DFT results

Rh5PtGa6 (space group Immm, No. 71) | r²SCAN | 4p orbital population per Ga atom (occupied states) 2.1 | normalized first moment of the occupied Ga 4p projected density of states about E_F -4.91 eV
YNi6Pt6 (space group Immm, No. 71) | r²SCAN | 4d orbital population per Y atom (occupied states) 2.1 | normalized first moment of the occupied Y 4d projected density of states about E_F -3.37 eV | 3d orbital population per Ni atom (occupied states) 8.7 | normalized first moment of the occupied Ni 3d projected density of states about E_F -2.34 eV | 5d orbital population per Pt atom (occupied states) 9.1 | normalized first moment of the occupied Pt 5d projected density of states about E_F -3.41 eV
CH2N5Rb (space group Pnma) | r2SCAN+rVV10 | 4p orbital population per Rb atom (occupied states) 6.0 | occupied Rb 4p band centre relative to the VBM -9.45 eV | 2p orbital population per C atom (occupied states) 2.1 | occupied C 2p band centre relative to the VBM -6.10 eV | 2p orbital population per N atom (occupied states) 3.6 | occupied N 2p band centre relative to the VBM -4.14 eV
LaYAl (space group I4mm) | r²SCAN | 5d orbital population per La atom (occupied states) 2.3 | normalized first moment of the occupied La 5d projected density of states about E_F -1.22 eV | 4f orbital population per La atom (occupied states) 0.1 | normalized first moment of the occupied La 4f projected density of states about E_F -0.76 eV | 4d orbital population per Y atom (occupied states) 2.0 | normalized first moment of the occupied Y 4d projected density of states about E_F -1.20 eV
Mn3Ni2RhP3 (space group Amm2, No. 38) | r²SCAN | 3p orbital population per P atom (occupied states) 3.9 | normalized first moment of the occupied P 3p projected density of states about E_F -5.44 eV
Nb3Rh4In (space group Pmma) | r²SCAN | 4d orbital population per Nb atom (occupied states) 4.1 | normalized first moment of the occupied Nb 4d projected density of states about E_F -2.69 eV | 4d orbital population per Rh atom (occupied states) 8.2 | normalized first moment of the occupied Rh 4d projected density of states about E_F -3.03 eV | 5s orbital population per In atom (occupied states) 1.1 | normalized first moment of the occupied In 5s projected density of states about E_F -7.00 eV
ZrIrPdIn (space group F-43m, No. 216) | r²SCAN | 5s orbital population per In atom (occupied states) 1.1 | normalized first moment of the occupied In 5s projected density of states about E_F -6.79 eV | 5p orbital population per In atom (occupied states) 2.3 | normalized first moment of the occupied In 5p projected density of states about E_F -3.67 eV
FeNF2 (space group C2/m) | r2SCAN+U+rVV10 | 3d orbital population per Fe atom (occupied states) 6.1 | occupied Fe 3d band centre relative to the VBM -3.34 eV | 2p orbital population per N atom (occupied states) 3.0 | occupied N 2p band centre relative to the VBM -5.68 eV | 2p orbital population per F atom (occupied states) 5.7 | occupied F 2p band centre relative to the VBM -5.26 eV
CaCuScTe2Se (space group Cmcm, No. 63) | r²SCAN | 3d orbital population per Cu atom (occupied states) 9.8 | occupied Cu 3d band centre relative to the VBM -2.46 eV | 3d orbital population per Sc atom (occupied states) 1.7 | occupied Sc 3d band centre relative to the VBM -2.77 eV | 5s orbital population per Te atom (occupied states) 1.8 | occupied Te 5s band centre relative to the VBM -11.27 eV
Ag2HF3 (space group P-1, No. 2) | r²SCAN | 4d orbital population per Ag atom (occupied states) 9.9 | occupied Ag 4d band centre relative to the VBM -1.42 eV | 1s orbital population per H atom (occupied states) 0.3 | occupied H 1s band centre relative to the VBM -8.10 eV | 2p orbital population per F atom (occupied states) 5.7 | occupied F 2p band centre relative to the VBM -4.15 eV
Ba6Bi2SbI3 (space group C2/m, No. 12) | r2SCAN+rVV10 | 5s orbital population per Sb atom (occupied states) 1.8 | occupied Sb 5s band centre relative to the VBM -7.35 eV | 5p orbital population per Sb atom (occupied states) 5.0 | occupied Sb 5p band centre relative to the VBM -0.55 eV | 5p orbital population per I atom (occupied states) 5.7 | occupied I 5p band centre relative to the VBM -3.82 eV
Ag2ZnGa6 (space group C2/m, No. 12) | r²SCAN | 4d orbital population per Ag atom (occupied states) 9.8 | normalized first moment of the occupied Ag 4d projected density of states about E_F -5.28 eV | 3d orbital population per Zn atom (occupied states) 10 | normalized first moment of the occupied Zn 3d projected density of states about E_F -7.89 eV | 4s orbital population per Ga atom (occupied states) 1.2 | normalized first moment of the occupied Ga 4s projected density of states about E_F -5.83 eV